Calculated properties

Within r2SCAN, orthorhombic Zr2Ti (Cmcm) is found to have a ħω_p (intraband, unscreened) of 2.56 eV, an unscreened plasma energy (minimum over polarisation directions) of 2.23 eV, a lowest plasmon excitation energy of 9.55 eV, a plasmonic quality factor −ε1/ε2 at 633 nm of 0.05, a percentage of solar radiation absorbed by an opaque slab of 37 % and a T_lum (film thickness 10 nm) of 16 %.
hexagonal Nd2Tl (P63/mmc) was studied in r2SCAN, where its ħω_p (intraband, unscreened) equals 2.77 eV, its unscreened plasma energy (minimum over polarisation directions) equals 2.67 eV, its lowest plasmon excitation energy equals 11.42 eV, its percentage of solar radiation absorbed by an opaque slab equals 47 %, its T_lum (film thickness 10 nm) equals 26 % and its width of the hyperbolic region equals 0.00 eV.
Within r2SCAN, Y5Cu4In (P4/mmm) is found to have a ħω_p (intraband, unscreened) of 4.21 eV, an unscreened plasma energy (minimum over polarisation directions) of 3.68 eV, a lowest plasmon excitation energy of 12.12 eV, a plasmonic quality factor −ε1/ε2 at 633 nm of 0.10, a percentage of solar radiation absorbed by an opaque slab of 44 % and a T_lum (film thickness 10 nm) of 38 %.
orthorhombic NbGe (P212121) was studied in r2SCAN, where its ħω_p (intraband, unscreened) equals 2.01 eV, its lowest plasmon excitation energy equals 19.57 eV, its percentage of solar radiation absorbed by an opaque slab equals 45 %, its T_lum (film thickness 10 nm) equals 23 %, its width of the hyperbolic region equals 0.00 eV and its ⟨ε2^inter⟩ (800–2500 nm) equals 40.